Computed values

Crystal & Space group & Case & Functional & Remark & Result & experiment \\
\hline
1T-TiSe2 & - & 2D sheet, 4 ML & DFT (r2SCAN) & - & electron work function 5.5 eV & - \\
monoclinic Hf2Ta3C5 & C2/m & - & DFT (PBEsol) & - & density of states N(E) averaged over approximately E_F ± 0.4 eV 0.272 states/eV per atom & - \\
cubic Si7C & P-43m & N_C, sublattice concentration 1/4 & DFT (PBE) & - & unit-cell edge length a 5.192 Å; average bond length at the dopant site (4 nearest neighbors) 2.029 Å; per-atom volume change ΔV/V_0 -0.115 % & - \\
B2 NiAl & Pm-3m & (110) facet, 10.2 Å thin film & SevenNet-l3i5 (machine-learned potential) & - & surface formation energy 1.5 J/m^2 & - \\
hexagonal Na3Bi & P6_3/mmc & - & DFT (LDA) & doubtful: it includes the strain energy of another functional's geometry & E_form -0.3 eV atom⁻¹ & formation enthalpy = -190.5 kJ/mol \\
trigonal Ni2AuInBi & P3m1 & neutral Bi_Ni (next to 3 Au, 3 Bi, 2 In and 3 Ni), 30-atom supercell, referenced to the pure elements & DFT (PBEsol) & - & E_f 2.3 eV & - \\
Co2PdNi & R-3m & (11-20) surface, 3.8 Å film & DFT (PBEsol) & - & surface formation energy 2.4 J/m^2 & - \\
monoclinic TiSnS4 & P2/m & 2D sheet, 2 ML & PBE+D3(BJ) & doubtful & density of states N(E) averaged over approximately E_F ± 0.2 eV 0.137 states/eV per atom & - \\
cubic K & Im-3m & - & WC & - & density of states N(E) averaged over approximately E_F ± 0.4 eV 0.695 states/eV per atom & - \\
LaFe2P2 & - & slab cut parallel to the (101) plane, ~7 Å thick, indexed on the ordered crystal's axes & DFT (PBEsol) & doubtful & density of states N(E) averaged over approximately E_F ± 0.2 eV 1.095 states/eV per atom & - \\
2H-WS2 & P6_3/mmc & neutral S_W, supercell of 24 atoms & rev-vdW-DF2 & - & average outward breathing displacement of the defect's nearest neighbours 0.025 Å; maximum change in position of a host atom 0.069 Å & - \\
hexagonal CaGa2 & P6_3/mmc & (11-20) facet, 4.5 Å thin film & DFT (PBE) & doubtful & electron work function 3.3 eV & - \\
monoclinic ordered Ga0.5Al0.5N & Cm & (010) facet, 7.9 Å thin film & PBE+D3 & - & VBM depth below vacuum 5.7 eV & - \\
rhombohedral ordered KBa1.5Sr1.5 & R3m & - & PET-OMAD-S (machine-learned potential) & - & atomic volume 59 Å³/atom & - \\
trigonal ordered W0.5Mo0.5N & P3m1 & neutral V_Mo (site 1 of 2), 32-atom supercell, referenced to the pure elements & DFT (LDA) & - & E_f 1.1 eV & - \\
orthorhombic MoSSe & Imm2 & 2D sheet, 2 ML & PBE+D3(BJ) & - & electron affinity 4.1 eV & - \\